First-principles data

Crystal  Symmetry  System  Functional  Result  measured
trigonal TiCaTeO6  P312, #149  -  HSEsol  theoretical Eg (direct) 4.75 eV; theoretical band gap with SOC 4.43 eV; mass density 4.60 g/cm³  -
orthorhombic SnZn2SiN4  Pmn21, #31  substitutional Fe impurity at the Sn site (Fe_Sn)  r2SCAN, against HSE06's band edges  defect donor level below the conduction band edge 1.97 eV; acceptor energy level EA measured from the top of the valence band 1.06 eV; depth of the deepest CTL from the closest band edge 1.06 eV  -
cubic IrCo3 (111)  Pm-3m, #221  -  DFT-r2SCAN  surface energy per unit area 2.24 J m⁻²  -
monoclinic Sn2MnSr2O8  C2/m, #12  -  r2SCAN+rVV10  bulk elastic modulus 121 GPa  -
rhombohedral WLiO3  R3c, #161  -  DFT-r2SCAN  theoretical band gap 0.00 eV  -
Fe7Ir  Im-3m  double counting: fixed, kelvin: 600  r2SCAN+DMFT at 600 K with a fixed double counting, paramagnetic  charge gap of the paramagnetic DMFT solution 0.0 eV  -
tetragonal FeO2  P42/mnm, #136  -  DFT-r2SCAN  net magnetization 0.00 μB per atom  -
orthorhombic WZrSi (112)  Pnma, #62  -  DFT-PBEsol  electron work function 4.26 eV  -
tetragonal WNiSr2O6  -  ion: Cu, by: interstitial, directions: 1  a search for hops corrected in HSE06 (with a learned potential, which alone relaxed some or all structures)  HSE06 migration barrier of interstitial Cu along the lowest-energy path 0.623 eV  -
rhombohedral Y4Ba3O9  R3, #146  -  DFT-HSE06  cell volume per atom 16.9 Å³ per atom  -
orthorhombic GaLiSe2  Pna21, #33  -  DFT-r2SCAN  mass density 4.15 g/cm³; energy relative to competing phases -81 meV per atom; E_coh 3.42 eV atom⁻¹  density 4.24 g/cm³ (single crystal, calculated from X-ray cell)
tetragonal RbCsS  P4/nmm, #129  -  TDDFT on the F centre (PBE0, in an embedded cluster)  mean F-center absorption energy (TDDFT) 2.15 eV; F-centre excitation energy (lowest band component, TD-DFT) 2.024 eV; F-band splitting from TDDFT 0.19 eV  -
triclinic WIn20Bi11Se48  P1, #1  -  r2SCAN+rVV10  theoretical band gap 0.98 eV  -
monoclinic Ti23Zn12GeO60  Cm, #8  -  DFT-HSE06  theoretical band gap with SOC 4.45 eV  -
monoclinic MgTeO4  P2/c, #13  -  DFT-r2SCAN  electronic contribution to the dielectric constant from r2SCAN 3.53  -
monoclinic WCaO4  P2/c, #13  -  DFT-r2SCAN  energy gain upon hole self-trapping 0.807 eV; STH level depth 2.15 eV  -